DFT results

Compound & Space group & Case & Functional & Remark & Result \\
\hline
LiTcF$_{6}$ & Fm-3m, No. 225 & - & AM05 & - & cell volume per atom 15.2 Å^3/atom \\
CoCuAl & I4mm, No. 107 & -1.2% [110] uniaxial strain & PET-OMat-S (machine-learned potential) & - & cell volume per atom 11.9 Å^3/atom \\
beta-TaNO & P21/c & - & GGA-PBEsol & - & ΔE$_{f}$ -2.07 eV/atom \\
LaSn2Sb & P4/mmm & - & HSE & - & wavenumber of the lowest-lying optical phonon at the Brillouin zone centre (negative if imaginary) 49.15 cm⁻¹ \\
HfIr & P4/mmm, No. 123 & - & PBEsol+SOC & without LO-TO splitting & top zone-centre optical mode 140 cm⁻¹ \\
GePbC$_{3}$ & R-3m, No. 166 & - & r2SCAN+rVV10 & without LO-TO splitting & top zone-centre optical mode 1067 cm⁻¹ \\
Ba$_{2}$YK$_{5}$S$_{6}$ & C2/m, No. 12 & - & GGA-PBEsol & - & B$_{0}$ 18 GPa \\
TiAu$_{4}$ & I4/m, No. 87 & +0.75% [100] uniaxial strain & GGA-PBEsol & without LO-TO splitting & top zone-centre optical mode 209 cm⁻¹ \\
La$_{6}$Pb$_{3}$O$_{2}$ & I4/mmm, No. 139 & - & MACE-MPA-0 (machine-learned potential) & - & B$_{0}$ 48 GPa \\
orthorhombic CsPbBr$_{3}$ & - & -2.4% [100] uniaxial strain & GGA-PBEsol & - & strain energy E$_{s}$ 0.860 meV atom⁻¹; stress along the uniaxial loading direction (positive for tension) -0.320 GPa \\
RbMgSbCl$_{6}$ & P312, No. 149 & - & HSE & - & wavenumber of the lowest-lying optical phonon at the Brillouin zone centre (negative if imaginary) 30.25 cm⁻¹ \\
BaCuSn & P63/mmc & - & HSEsol+SOC & - & cell volume per atom 29.5 Å^3/atom \\
Y$_{2}$IrSi & Amm2, No. 38 & -2% [001] uniaxial strain & GGA-PBEsol & - & cell volume per atom 21.2 Å^3/atom \\
AlPS$_{2}$Se$_{2}$ & P1, No. 1 & - & GGA-PBEsol & - & cell volume per atom 23.8 Å^3/atom \\
V3Mo5 & P4/mmm & -1.5% biaxial strain in the (001) plane & SG4 & - & electronic density of states near the Fermi level (within about 0.2 eV) 0.557 states/eV per atom; strain energy E$_{s}$ 10.23 meV atom⁻¹; mean in-plane stress σ$_{∥}$ (positive = tensile) -7.789 GPa \\
MgBe$_{4}$SSe$_{4}$ & I-4m2, No. 119 & - & PET-MAD-S 1.6 (machine-learned potential) & without LO-TO splitting & top zone-centre optical mode 593 cm⁻¹ \\